First-principles data

Formula; Space group; Case; Functional; Result
(100)-oriented Cu2TlCsCl4 surface; I222, no. 23; slab thickness = 7.4 Å; DFT-HSE06; calculated smallest direct gap 4.651 eV
heterogenite-3R (HCoO2); -; (10-10) surface, slab thickness = 6.6 Å; DFT (LDA); work function 5.33 eV